[optB88-vdW] Ti (Fm-3m): bulk modulus B0 = 112 GPa [observed: Ti (α (hcp), P63/mmc): bulk modulus 107.3 GPa (298 K, derived from measured elastic constants)]
[r²SCAN] kappa-Fe3AlC (Pm-3m) (remark: doubtful): bulk modulus B0 = 175 GPa
[GGA-PBEsol] Cd₂HgSe₃ (P3m1): bulk modulus B0 = 52 GPa
[GGA-PBE] Heusler TiCo₂Sn (Fm3̄m): bulk modulus B0 = 166 GPa
[GGA-PBEsol] rock-salt HgTe: bulk modulus B0 = 60 GPa [observed: HgTe (4-coordinated): bulk modulus 42.3 GPa]
[MACE-MPA-0 (machine-learned potential)] CuSbSe₂O₈ (Pm): bulk modulus B0 = 28 GPa
[CHGNet 0.3.0 (machine-learned potential)] CuGaW2O8 (P2): bulk modulus B0 = 133 GPa
[EAM (force field)] CoCuAl₃ (P3m1): bulk modulus B0 = 90 GPa